Calculated properties

DFT-r2SCAN gives Ag7Au (C2/m) a volume of 17.3 Å3/atom. MACE-MPA-0 (machine-learned potential) gives CaSnTeO6 (P312) ([1-100] axis strained uniaxially by +2%) a strain energy per atom of 2.865 meV/atom and a uniaxial tensile stress (negative in compression) of 3.290 GPa.